formula  space group  system  functional  remark  result
YMg<sub>5</sub>Al<sub>9</sub>C<sub>10</sub>  P1  -  r2SCANh, of the electrons alone, at long wavelengths  -  refractive index 2.762; Δn 0.234
Na<sub>2</sub>AlNbO<sub>5</sub>  Cc  (010)-oriented surface  r2SCAN meta-GGA  -  surface energy γ 1.19 J/m2
ScZrTiB<sub>6</sub>  P-6m2  -  r2SCAN meta-GGA  -  total magnetic moment per atom 0.00 μB/atom
Y<sub>3</sub>BO  C2/m  -  DFT (PBEsol)  -  modulus of rigidity (G) 44 GPa; elastic modulus (E) 111 GPa
AgGe<sub>2</sub>P<sub>3</sub>  Cmc2<sub>1</sub>  -  HSE06+D3  -  formation energy per atom 0.11 eV/atom
BaC<sub>6</sub>F  P6<sub>3</sub>/mmc  -  r2SCAN meta-GGA  -  crystallographic density D<sub>x</sub> 4.11 g cm⁻³; signed distance to the hull of all other phases (positive above) 11 meV atom⁻¹; cohesive energy of the solid 6.91 eV/atom; electronic density of states at the Fermi level N(E<sub>F</sub>) 0.18 per eV per atom
NaFeS<sub>2</sub>  Pna2<sub>1</sub>  temperature: 300  Boltzmann equation in the hybrid HSE06  without scattering by spins  Tr(κ<sub>ph</sub>)/3 at 300 K at the HSE06 level 1.66 W/(m·K); lowest directional lattice thermal conductivity at 300 K from the Boltzmann transport equation with HSE06 1.37 W/(m·K); anisotropy factor κ<sub>lat</sub>(max)/κ<sub>lat</sub>(min) at T = 300 K from the BTE with the HSE06 hybrid functional 1.49
ScSiS  P3m1  wavelength: 633, thickness: 10  DFT (PBEsol)  -  yellowness (b*) -9; chroma in the L*a*b* color space 9; solar absorption efficiency of a flat surface 53 %; T<sub>vis</sub> (daylight, 10 nm thick film) 62 %; bandwidth of hyperbolic dispersion 0.00 eV; absolute reflectance anisotropy between polarizations at 633 nm 14 points